Calculated properties

AlGaIn4P6 in P3m1, no. 156, neutral In monovacancy (V_{In}) (site 1 of 4), vs. pure elements, 48 atoms/cell
functional: PBEsol
remark: doubtful
energy of formation: 3.77 eV

BiZnTi6 in Pm-3, no. 200, neutral antisite Zn on the Bi sublattice (Zn_{Bi}), vs. pure elements, 32 atoms/cell
functional: optPBE-vdW
remark: doubtful: it includes the strain energy of another functional's geometry
energy of formation: -0.43 eV

TlWOBr4 in P-1, no. 2
functional: r2SCAN+rVV10
a-axis lattice constant: 3.782 Å
b-axis lattice constant: 6.755 Å
c: 7.774 Å

LuY3Si4 in Cm, no. 8
functional: rev-vdW-DF2
remark: doubtful: it includes the strain energy of another functional's geometry
ΔH_f: -0.82 eV atom⁻¹

Sn2PtS5Se in Cm, sheet, 1 layer
functional: vdW-DF-C09
remark: doubtful: it includes the strain energy of another functional's geometry
ΔH_f: -0.45 eV atom⁻¹

(110) strontium orthosilicate surface in P21/m, no. 11, 7.7 Å thick film
functional: r2SCAN+D3(BJ)
remark: doubtful: it includes the strain energy of another functional's geometry
surface formation energy: 1.30 J m-2

Sc4C2SbP in P-6m2, no. 187, neutral antisite Sb on the P sublattice (Sb_{P}), 32 atoms/cell
functional: HSE06
average DOS within approximately ±0.4 eV of the Fermi level: 0.187 states/eV per atom

HfScSb in P4/nmm, no. 129, W substituting for Sc (W_{Sc}), 1 out of 8
functional: BLYP
remark: doubtful: it includes the strain energy of another functional's geometry
energy of substitution: 2.87 eV

Ga8PAs6Sb in Cm
functional: PBEsol
ΔH_f: -0.28 eV atom⁻¹

AsSeCl in P3m1, no. 156, freestanding sheet, 1 monolayer
functional: LDA
conduction-band effective mass: 0.19 m_e

scheelite-type UGeO4
functional: PBEsol+SOC
maximum spin magnetic moment on a single atom: 1.610 Bohr magnetons
maximum absolute m_orb over all atomic sites: 2.194 Bohr magnetons

Mo3W2, (110) slab, ≈9 Å thick, Mo → Co substitution at the outermost Mo sites
functional: r2SCAN
computed electronic band gap: 0.00 eV